r²SCAN run on Sc4PdInGa2 (R-3m) finished: scandium 3d density of states at the Fermi energy per eV per scandium atom = 0.64, palladium 4d density of states at the Fermi energy per eV per palladium atom = 0.30, indium 5s density of states at the Fermi energy per eV per indium atom = 0.029, indium 5p density of states at the Fermi energy per eV per indium atom = 0.25, gallium 4s density of states at the Fermi energy per eV per gallium atom = 0.033, gallium 4p density of states at the Fermi energy per eV per gallium atom = 0.18